First-principles data

At the r²SCAN level, cubic Co₂FeGa in Fm3̄m (temperature: 300 K) shows a cubic forces at classical thermal displacements percent of harmonic of 14, a four phonon percent of heat carrying phonons scattering of 13 and a tunnelling percent of conductivity of 1.

At the r²SCAN level, monoclinic AuGeP in C2 (temperature: 300 K) shows a cubic forces at classical thermal displacements percent of harmonic of 14, a four phonon percent of heat carrying phonons scattering of 8 and a tunnelling percent of conductivity of 0.00.

According to r²SCAN+U, rhombohedral Co₂InSnO₆ in R3 (temperature: 600 K) has a cubic forces at classical thermal displacements percent of harmonic of 21, a four phonon percent of heat carrying phonons scattering of 8 and a tunnelling percent of conductivity of 6.

At the r²SCAN level, monoclinic Y(SeO₃)F in P2₁/c (temperature: 300 K) shows a cubic forces at classical thermal displacements percent of harmonic of 15, a four phonon percent of heat carrying phonons scattering of 7 and a tunnelling percent of conductivity of 12.

According to r²SCAN, triclinic CaAg₂ZnF₈ in P1̄ (temperature: 300 K) has a cubic forces at classical thermal displacements percent of harmonic of 24, a four phonon percent of heat carrying phonons scattering of 27 and a tunnelling percent of conductivity of 35.

At the r²SCAN level, orthorhombic Sm₂ZrS₅ in Pnma (temperature: 300 K) shows a cubic forces at classical thermal displacements percent of harmonic of 16, a four phonon percent of heat carrying phonons scattering of 3 and a tunnelling percent of conductivity of 9.

According to r²SCAN+rVV10, orthorhombic BaSrMnSe₃ in Pnma (temperature: 300 K) has a cubic forces at classical thermal displacements percent of harmonic of 21, a four phonon percent of heat carrying phonons scattering of 10 and a tunnelling percent of conductivity of 11.

According to r²SCAN+U, orthorhombic Mg₂FeO₄ in Cmmm (temperature: 600 K) has a cubic forces at classical thermal displacements percent of harmonic of 19, a four phonon percent of heat carrying phonons scattering of 9 and a tunnelling percent of conductivity of 5.

At the r²SCAN level, rhombohedral Zn₂ScSbO₆ in R3 (temperature: 300 K) shows a cubic forces at classical thermal displacements percent of harmonic of 16, a four phonon percent of heat carrying phonons scattering of 17 and a tunnelling percent of conductivity of 10.

According to r²SCAN, monoclinic Sr₂Mg(BO₃)₂ in C2/m (temperature: 600 K) has a cubic forces at classical thermal displacements percent of harmonic of 19, a four phonon percent of heat carrying phonons scattering of 15 and a tunnelling percent of conductivity of 20.

According to r²SCAN+rVV10, orthorhombic Y₂Se₂S in Immm (temperature: 600 K) has a cubic forces at classical thermal displacements percent of harmonic of 25, a four phonon percent of heat carrying phonons scattering of 13 and a tunnelling percent of conductivity of 5.

At the r²SCAN+rVV10 level, monoclinic CrPSe₃S in C2/m (temperature: 300 K) shows a cubic forces at classical thermal displacements percent of harmonic of 17, a four phonon percent of heat carrying phonons scattering of 9 and a tunnelling percent of conductivity of 2.